Calculated properties

[harmonic transition-state theory on rev-vdW-DF2] reaction Ni(dmap)2* → Ni(dmap)* + dmap* on Ni/Si-terminated NiSi(111) precovered with 10.4 O per nm², 1.54 nm² cell, dmap: 1-dimethylamino-2-propoxide (remark: this method missed its lab check on clean surfaces' barriers; the surface itself rearranges; the layer rearranges into a lower form than its reference; the layer has a lower arrangement that the search missed; the barrier may be far too high, as the path may not begin at the reactant's lowest pose; counts from the reactant's rearranged layer; the top may be too high, as its layer is in a higher form than the reactant's; may include a further rebuilding of the surface; a lower path may have been missed): common logarithm of the rate constant of the back reaction in s⁻¹ per site, at 300 °C and unit coverages = -30.5
[r2SCAN] GaP, Mg–O complex (Mg(Ga)–O(P)), lowest-energy structure taken separately for each charge (remark: not checked against measurements): Ω_rel for q = -2 with EF at the valence-band maximum = -8.9 Å3, Ω_rel for q = -2 with EF at the conduction-band minimum = -2.7 Å3, minimum dE_f/dε over defect orientations for biaxial tensile strain in the (001) plane, q = -2, EF at the VBM = 14 meV/%, biaxial strain coefficient of the defect formation energy ((001) plane, tensile positive), highest value over all orientations, charge state -2, Fermi energy at the valence-band edge = 138 meV/%, strain sensitivity of the defect formation energy under [110] uniaxial tensile stress, signed minimum over orientations (q = -2, Fermi level at VBM) = -43 meV/%, upper limit over orientations of the formation energy vs. tensile strain slope, uniaxial stress along [110], charge -2, Fermi energy at the valence band edge = 86 meV/%
[r2SCAN] Hf (P63/mmc), Fe migration by the interstitial mechanism: m_Fe at the TS = 0 μB, transition-state relaxation volume = 13.7 Å3, shortest Fe–Hf separation in the transition-state geometry = 2.19 Å
[HSE06 ΔSCF] β-phase Ga2O3(-201) with an amorphous Al2O3 overlayer, O atom (bonded to 3 Al at 1.76 to 2.08 Å; 4.8 Å from the defect's centre; 3.5 Å into the amorphous Al2O3 from the other interface) at an O vacancy (charge 0; 5.4 Å into the amorphous Al2O3 from the interface) in a stack (remark: atoms' shifts narrowly missed their lab check; one small model of the interface; the glass has partly ordered): change in the same atom's O 1s binding energy on introducing the defect = -0.07 eV
[optB86b-vdW] monolayer MoSe2 on a polar monolayer of CuBiP2Se6, 2×2 on 1×1 cells, the polar layer strained to fit, the polar layer's dipole towards MoSe2, which lies on its side with the Cu (remark: not checked against measurements; sensitive to the choice of valence shells): interlayer BE = 21.18 meV/Å², vdW gap d_vdW (atomic plane to atomic plane) = 3.300 Å
[HSE06] MgO (Fm-3m), Cd on Mg's site, charge +1, spin 1/2, about D2h symmetry, nucleus: O with 5 Mg at 2.12 to 2.16 Å and 1 Cd at 2.14 Å, with the most spin, mean of 2 alike: ¹⁷O principal hyperfine coupling constant (smallest in magnitude) = 9.42 MHz, ¹⁷O HFC principal value Aii (second largest in magnitude) = 9.59 MHz, largest-magnitude principal value of the ¹⁷O hyperfine tensor = -102 MHz, core-polarization contribution to the ¹⁷O isotropic hyperfine coupling constant = 31.6 MHz
[optB86b-vdW on r²SCAN geometries] Al3Sc (#221), vacancy-mediated Ca diffusion, on the Al sublattice, in a pair with one Al vacancy (remark: not checked against measurements; activation energies built on it missed their lab check): 3D migration barrier = 1.30 eV, energy of the highest solute–vacancy exchange transition state above the lowest-energy solute–vacancy pair = 1.30 eV
[r2SCAN] AlN (#186), ordered Y-for-Al substitution (1 per 4 Al sites), WZ, Al3YN4 cell, P3m1, net charge 0, full Y (0001) planes, pure shear on the (10-10)[-12-10] slip system, other σij relaxed (remark: the cell distorts with no load, and only one orientation of that was followed; a plane has slipped, so the cell is no longer wurtzite): Cauchy shear stress τ under 1.4% shear deformation = 1.57 GPa, Cauchy shear stress τ under 3.5% shear deformation = 3.88 GPa, Cauchy shear stress τ under 7% shear deformation = 7.46 GPa, Cauchy shear stress τ under 10.5% shear deformation = 10.5 GPa, Cauchy shear stress τ under 14% shear deformation = 12.8 GPa, Cauchy shear stress τ under 17.5% shear deformation = 14.2 GPa
[RPBE//r²SCAN+rVV10] amorphous HfF4, ligand transfer F* + AlH(CH3)2 → H* + AlF(CH3)2, which hands H to a top Hf atom (originally bonded to 6 F), surface unit cell of 1.39 nm² (remark: r2SCAN+rVV10 missed its lab check on barriers; a lower path may exist; one site of one small amorphous model; the barrier may be largely the molecule's release from another site): Ea from the adsorbed state = 1.17 eV, ETS relative to the separated reactants = 0.07 eV, reverse activation energy from the adsorbed products = 0.46 eV, overall activation barrier including product desorption (maximum energy increase from any state to a subsequent one) = 1.46 eV
[rev-vdW-DF2//r²SCAN+rVV10] H-capped Ge(100)-(2×1) dimer surface, one H per dimer atom, after Br substitution of 4.7 H per square nanometre, surface unit cell of 1.28 nm² (remark: r2SCAN+rVV10 missed its lab check on level shifts): modification-induced vacuum level shift, measured against the potential deep inside the slab = 1.02 eV
[r2SCAN] NbSi2 (#180), neutral vacancy on the Nb sublattice, with pure niobium as the reservoir for the removed atom (remark: not checked against measurements): formation energy E_f = 3.98 eV
[BEEF-vdW on rescaled rev-vdW-DF2 geometries] one Zn atom filling a single Ti vacancy 0.8 Å beneath the Si/Ti-terminated (210) facet of TiSi, a > c > b (remark: the same calculation in rev-vdW-DF2 missed its lab check on pure metals): substitution energy E_sub (Zn on the Ti site, elemental solid reference states) = 2.01 eV, E_segr from a like site at 5.1 Å depth to this site (negative if exothermic) = -1.14 eV
[RPBE on rescaled r²SCAN geometries] PtAl2 (#225), I bound to the Al vacancy, I with 4 Pt and 6 Al neighbors, including Al vacancy formation, chemical potentials from gaseous I2 for I and the pure element for Al (remark: not checked against measurements): solution energy E_sol excluding zero-point energy = 3.10 eV, E_sol incl. r2SCAN ZPE = 3.12 eV
[HSE06 ΔSCF on r²SCAN+rVV10 geometries] hydroxylated (001) surface of monoclinic HfO2 with 7.6 bridging OH groups per nm², F atom (bonded to Hf of the surface) of reacted ClF3 (split into ClF2 (on Hf and O) and F (on Hf)), surface coverage 0.95 nm⁻² (remark: its lab check passed, but had no case like this; other products may be lower): F 1s binding energy (referenced to the vacuum level of the adsorbate-free surface, calibrated to one measured line) = 688.59 eV
[ωB97M-V/SMD//B3LYP-D4] second transition state in the aqueous cleavage of the Si-Si bond of Si(OH)3-Si(SiH3)(GeH3)2 (a cluster model of SiGe) by OH⁻, 3 further explicit waters, etchant at 1 mol/L, associative path; at this point: Si-Si breaks: Wiberg index of the scissile Si–Si bond to the leaving group = 0.48, IAO charge on the central Si atom = 1.74 e, IAO partial charge of the leaving silicon atom = -0.33 e
[r2SCAN] amorphous Ga-Zn mixed oxide with a molar Ga-to-Zn ratio of 1:5, O atom (bonded to 1 Ga and 3 Zn; 2.81 Å from the defect) at an O vacancy (charge +2; the missing O was bonded to 4 Zn; nearest metals Zn at 1.9 Å, Zn at 2.0 Å, Zn at 2.3 Å, Zn at 2.4 Å and Ga at 2.9 Å) (remark: such values missed their lab check; a learned potential made the glass): nuclear quadrupole coupling constant C_Q of ¹⁷O = -2.05 MHz, electric-field-gradient (EFG) asymmetry η = 0.68
[transition-state theory on ωB97M-V//r²SCAN+rVV10] H-passivated Si(111), reaction SiH3CH3(g) + H* → SiH2CH3* + H2(g) (exchange with a surface group; the two bonds swap partners) at a surface Si atom, surface cell area 1.15 nm² (remark: not checked against measurements): log10(rate/s⁻¹) per free site from the gas at 1 Torr, 400 °C = -16.2, log10(rate/s⁻¹) per free site from the gas at 1 Torr, 600 °C = -11.8, log10(rate/s⁻¹) per free site from the gas at 1 Torr, 800 °C = -9.0, log10(rate/s⁻¹) per free site from the gas at 1 Torr, 1000 °C = -7.0, log10 of the rate coefficient in s⁻¹ for crossing the barrier out of the adsorbed state at 400 °C = -7.9
[r2SCAN] TaN (#189), substitutional Bi on the N site (remark: not checked against measurements; may not be converged with the cell's size): defect formation energy of dissolved Bi, chemical potentials set by bulk Bi and N2 = 13.36 eV
[r²SCAN with HSE06 band edges + a polaron self-interaction correction] MgAl2O4 spinel (#227), substitutional Sr on the Mg site, under the most favourable growth conditions for the dopant, Δμ_Sr = -5.35 eV and Δμ_Mg = -4.89 eV relative to the elemental phases (remark: not checked against measurements): formation energy in the +1 charge state with the Fermi level at the valence band maximum = 1.44 eV
[PBEsol] a-InGaZnO4 with 6.9 surface OH sites per nm², band of the bend of OH bonded to Ga and In (the higher in wavenumber of 2 such; one mode per cell) at the reacting site before the step O-GaMe2* + H2O → O-GaMe(OH)* + CH4 (earlier: GaMe3 binds at O-H and loses Me as CH4), 1.2 nm² supercell (remark: such values missed their lab check in r2SCAN+rVV10; one small patch, and a learned potential made the glass; noisy force constants): harmonic vibrational wavenumber ν̃ = 1046 cm⁻¹
[transition-state theory on RPBE with PBEsol's prefactor] single adatom of W on Cu(111) with one quarter of its top-layer sites taken by Mn (remark: not checked against measurements; functionals disagree on its spin; the added element's arrangement is assumed; the prefactor is assumed, and may be tenfold off): exchange frequency per pathway with a surface atom at 25 °C = 5.3e-07 s⁻¹, exchange frequency per pathway with a surface atom at 100 °C = 0.0028 s⁻¹, exchange frequency per pathway with a surface atom at 250 °C = 51 s⁻¹, exchange frequency per pathway with a surface atom at 400 °C = 12000 s⁻¹
[PBE0-D3(BJ)//ωB97X-D3(BJ)] the product complex of the gas-phase ligand exchange Si(CH3)2(OCH3)2 + Al(CH3)3 → Si(CH3)3(OCH3) + Al(CH3O)(CH3)2, singlet (remark: not checked against measurements): enthalpy minus the summed enthalpies of the isolated reactants, all at 298 K = -115.0 kJ mol⁻¹
[HSE06 on r²SCAN geometries] amorphous multicomponent oxide with In, Ga and Zn cations in a mole ratio of 1:2:1, Ga atom (bonded to 5 O; 3.92 Å from the defect) at an O vacancy (charge +2; the missing O was bonded to 1 In and 2 Zn; nearest metals Zn at 2.0 Å, In at 2.0 Å, Zn at 2.1 Å, Ga at 3.5 Å and In at 3.7 Å) (remark: such values missed their lab check; a learned potential made the glass; includes a lasting rearrangement of the glass): nuclear quadrupole coupling constant C_Q of ⁷¹Ga = -12.9 MHz
[r²SCAN+rVV10] amorphous hydrogenated silicon with 10 at.% hydrogen content (simulated as H12Si108), reaction Si-H + H2S → Si-SH + H2 of one molecule with one Si-H bond, at one 1.5 Å bond picked for a low transition state, with the attacked Si bonded to 1 H and 3 Si, and the leaving H to 1 Si, with the molecule beside it, before it reacts (remark: a learned potential made the glass; other bonds change too): Bader charge on the attacked Si atom = 0.59 e, QTAIM charge of the leaving H atom = -0.64 e, net Bader charge on the reacting molecule's S = -0.06 e, transferred-H Bader charge = 0.02 e